formula & symmetry & case & functional & result \\
\hline
ScPaS4 & R-3m & - & r2SCANh & ε(0) 37.3 \\
cubic Ba12Ga3O5 (barium gallium oxide) & Ia-3d & - & HSE06+D3 & density 4.99 g/cc; signed distance to the hull of all other phases (positive above) 113 meV/atom \\
tetragonal Sc4CoNi2 intermetallic & I4/mmm & no spin & r²SCAN & V/N 16.9 Å³/atom \\
hexagonal ScHf3 intermetallic & P63/mmc & - & the Boltzmann equation for a metal (r2SCAN, scaled by Ziman's formula, with PBEsol's spin-orbit correction) & electron-phonon resistivity at 77 K in the Ziman approximation 8.65 uOhm cm \\
tetragonal Li2HfP2 (lithium hafnium phosphide) & P-4m2 & temperature: 300 & r2SCAN+rVV10 & LTC in the direction of easiest heat flow at 300 K from the phonon Boltzmann equation at the r2SCAN level 7.70 W m⁻¹ K⁻¹; isotopically pure average lattice thermal conductivity at 300 K (r2SCAN, BTE) 6.82 W m⁻¹ K⁻¹; four-phonon scattering rate of heat-carrying phonons normalized to their total rate at 300 K (Boltzmann equation, r2SCAN functional) 5.8 %; thermal-conductivity-weighted median phonon mean free path at 300 K from r2SCAN BTE calculations 36.6 nm; BTE-calculated LTC along the a axis at 300 K using r2SCAN 7.70 W m⁻¹ K⁻¹; component of the lattice thermal conductivity tensor along b at 300 K (DFT-r2SCAN, BTE) 7.70 W m⁻¹ K⁻¹ \\
monoclinic Cu2HgSiSeS3 & Cm & - & r2SCANh, of the electrons alone, at long wavelengths & birefringence Δn 0.164; optical index n 2.762 \\
tetragonal Mg4MnS5 (magnesium manganese sulfide) & I-4 & - & r2SCAN+rVV10, for one domain at 0 K & absolute value of the piezoelectric charge constant d33 along the c axis 0.0 pC/N \\
cubic Ta2WRu intermetallic & Fm-3m & - & linear response in PBEsol, with spin-orbit coupling & electron-phonon coupling constant λ including spin-orbit coupling 0.12 \\
orthorhombic Sr2La2O5 (strontium lanthanum oxide) & Cmce & - & r²SCAN & r2SCAN electronic dielectric constant 4.24 \\
foordite SnNb2O6 & - & - & r²SCAN & r2SCAN electronic dielectric constant 6.22 \\
rhombohedral HgAlSbTe & R3m & - & r2SCAN+rVV10 & bulk modulus K 50 GPa \\
monoclinic Zn3Se2S & Cc & - & Boltzmann equation in r2SCAN & r2SCAN Boltzmann-transport lattice thermal conductivity anisotropy (highest/lowest direction) at 300 K 1.14; lowest directional κL at 300 K (r2SCAN, phonon BTE) 13.82 W m⁻¹ K⁻¹; r2SCAN BTE mode-averaged phonon linewidth normalized by frequency at 300 K 1.22 %; average κL at 300 K (BTE, r2SCAN) 14.69 W m⁻¹ K⁻¹; r²SCAN κl,avg at T = 300 K and grain size d = 20 nm 2.87 W m⁻¹ K⁻¹ \\